{"compound": "Cs24Pr8BiSb15O48", "space_group": "P3m1", "method": "r2SCAN", "remark": "4f moments left out", "net magnetization [μB per atom]": 0.00}
{"compound": "KGe3As3", "space_group": "No. 62", "method": "r2SCAN", "net magnetization [μB per atom]": 0.00}
{"compound": "Ho-Ni-Cu-Pb compound Ho8NiCu8Pb7", "space_group": "No. 42", "method": "r2SCAN", "remark": "4f moments left out", "net magnetization [μB per atom]": 0.00}
{"compound": "calcium cobalt platinum oxide Ca7CoPt24O48", "space_group": "No. 65", "method": "r2SCAN", "remark": "the magnetic order is undecided", "net magnetization [μB per atom]": 0.04}
{"compound": "rubidium thallium selenide RbTlSe3", "space_group": "No. 14", "method": "r²SCANh", "net magnetization [μB per atom]": 0.00}
{"compound": "InNi2SbO6", "space_group": "No. 146", "method": "r²SCAN+U", "net magnetization [μB per atom]": 0.00}
{"compound": "niobium sulfide Nb3S2", "space_group": "No. 139", "method": "r²SCAN+D4", "net magnetization [μB per atom]": 0.00}
{"compound": "lanthanum manganese nitride LaMnN2", "space_group": "No. 122", "method": "r2SCAN", "net magnetization [μB per atom]": 0.00}
{"compound": "Nd2NI3", "space_group": "No. 12", "method": "HSE06+D3", "remark": "4f moments left out", "net magnetization [μB per atom]": 0.00}
{"compound": "radium zirconium oxide RaZrO3", "space_group": "No. 221", "method": "r2SCAN", "net magnetization [μB per atom]": 0.00}
{"compound": "tungsten molybdenum sulfide W7MoS16", "space_group": "No. 187", "method": "HSE06+D3", "net magnetization [μB per atom]": 0.00}
{"compound": "IO3", "space_group": "No. 2", "method": "optB88-vdW", "net magnetization [μB per atom]": 0.00}
{"compound": "HgCdSn2Sb4", "space_group": "I-4", "method": "r²SCAN+rVV10", "net magnetization [μB per atom]": 0.00}
{"compound": "strontium hafnium oxide Sr2Hf7O16", "space_group": "No. 148", "method": "r²SCAN+rVV10", "net magnetization [μB per atom]": 0.00}
{"compound": "Ag40LaSb7S32", "space_group": "No. 8", "method": "r²SCANh", "net magnetization [μB per atom]": 0.00}
{"compound": "VHg3O2F6", "space_group": "No. 166", "method": "r²SCAN+rVV10", "remark": "the magnetic order is undecided", "net magnetization [μB per atom]": 0.08}
{"compound": "Hf3Nb2B6", "space_group": "Cmmm", "method": "r2SCAN", "net magnetization [μB per atom]": 0.00}
{"compound": "strontium thorium arsenide SrTh2As3", "space_group": "No. 71", "method": "r²SCAN+rVV10", "net magnetization [μB per atom]": 0.00}
{"compound": "Al2CaSe2S2", "space_group": "No. 66", "method": "HSE06", "net magnetization [μB per atom]": 0.00}
{"compound": "SnP4O12", "space_group": "No. 60", "method": "r2SCAN", "net magnetization [μB per atom]": 0.00}
{"compound": "PrZn8Ti7F48", "space_group": "R-3", "method": "r2SCAN", "remark": "4f moments left out; the magnetic order is undecided", "net magnetization [μB per atom]": 0.02}
{"compound": "Li3NdTe3", "space_group": "R-3", "method": "r²SCAN+rVV10", "remark": "4f moments left out", "net magnetization [μB per atom]": 0.00}
{"compound": "Mn5B6", "space_group": "Cmmm", "method": "PBEsol", "net magnetization [μB per atom]": 0.48}
{"compound": "scandium niobium telluride ScNbTe5", "space_group": "No. 11", "method": "r²SCAN+rVV10", "net magnetization [μB per atom]": 0.00}